First-principles data

At the optB88-vdW//rev-vdW-DF2 level, the reaction AlH(iPr-amd)* → Al(iPr-amd)* + H* on Al-terminated NiAl(100) (iPr-amd: N,N'-diisopropylacetamidinate) (remark: this method puts whole depositions too far uphill) shows a ΔE_rxn (species adsorbed separately) of 0.09 eV. At the ωB97M-V//r2SCAN+rVV10 level, the ligand transfer F* + TiCl4 → Cl* + TiFCl3, which hands Cl to a top Al atom (originally bonded to 3 O and 3 F; already with 2 Cl in place of as many F) on fluorinated alpha-Al2O3(0001), 15.3 F/nm² (cell area 1.37 nm²) (remark: not checked against measurements; a surface atom is also pulled from its site) shows a reaction energy from the separated reactants to the adsorbed products, before desorption of 0.98 eV.